With binary-encounter-Bethe (BEB) theory on G0W0 levels//ωB97X-D3(BJ), we obtain for gaseous GaMe2(NH2) (name: amidodimethylgallium) (remark: not checked against measurements) a total EI cross section (10 eV) of 0.0708 Å², a total EI cross section (12 eV) of 0.639 Å², a total EI cross section (15 eV) of 1.88 Å², a total EI cross section (20 eV) of 4.73 Å², a total EI cross section (30 eV) of 8.64 Å² and a total EI cross section (50 eV) of 11.8 Å².
Calculations on gaseous CoF(NH2) (name: amidofluorocobalt) with binary-encounter-Bethe (BEB) theory on Hartree-Fock orbitals with an ωB97M-V threshold (remark: not checked against measurements) yield a total EI cross section (10 eV) of 0.0129 Å².
Calculations on gaseous MgEtCl (name: chloro(ethyl)magnesium) with binary-encounter-Bethe (BEB) theory on G0W0 levels//ωB97X-D3(BJ) (remark: not checked against measurements) yield a total EI cross section (10 eV) of 0.104 Å², a total EI cross section (12 eV) of 0.619 Å², a total EI cross section (15 eV) of 2.46 Å², a total EI cross section (20 eV) of 5.64 Å², a total EI cross section (30 eV) of 9.68 Å² and a total EI cross section (50 eV) of 12.5 Å².
Calculations on gaseous PdOBr (name: bromooxopalladium) with binary-encounter-Bethe (BEB) theory on Hartree-Fock orbitals with an ωB97M-V threshold (remark: not checked against measurements; its ionization threshold is unsure) yield a total EI cross section (10 eV) of 0.0163 Å².
Calculations on gaseous TiOI (name: iodooxotitanium) with binary-encounter-Bethe (BEB) theory on G0W0 levels//ωB97X-D3(BJ) (remark: not checked against measurements) yield a total EI cross section (10 eV) of 0.192 Å², a total EI cross section (12 eV) of 1.32 Å², a total EI cross section (15 eV) of 3.38 Å², a total EI cross section (20 eV) of 5.97 Å², a total EI cross section (30 eV) of 9.00 Å² and a total EI cross section (50 eV) of 10.9 Å².
Calculations on gaseous SiH(NCO) (name: hydrido(isocyanato)silicon) with binary-encounter-Bethe (BEB) theory on G0W0 levels//ωB97X-D3(BJ) (remark: not checked against measurements) yield a total EI cross section (10 eV) of 0.134 Å², a total EI cross section (12 eV) of 0.530 Å², a total EI cross section (15 eV) of 1.44 Å², a total EI cross section (20 eV) of 3.21 Å², a total EI cross section (30 eV) of 5.82 Å² and a total EI cross section (50 eV) of 7.93 Å².
With binary-encounter-Bethe (BEB) theory on Hartree-Fock orbitals with an ωB97M-V threshold, we obtain for gaseous Nb(tBu)F4 (name: (tert-butyl)tetrafluoroniobium) (remark: not checked against measurements) a total EI cross section (10 eV) of 0.00228 Å², a total EI cross section (12 eV) of 0.235 Å², a total EI cross section (15 eV) of 0.733 Å², a total EI cross section (20 eV) of 3.15 Å², a total EI cross section (30 eV) of 8.56 Å² and a total EI cross section (50 eV) of 14.0 Å².
Calculations on gaseous CrI3 (name: chromium triiodide) with binary-encounter-Bethe (BEB) theory on G0W0 levels//ωB97X-D3(BJ) (remark: not checked against measurements) yield a total EI cross section (10 eV) of 0.175 Å², a total EI cross section (12 eV) of 2.17 Å², a total EI cross section (15 eV) of 6.10 Å², a total EI cross section (20 eV) of 10.9 Å², a total EI cross section (30 eV) of 16.5 Å² and a total EI cross section (50 eV) of 19.6 Å².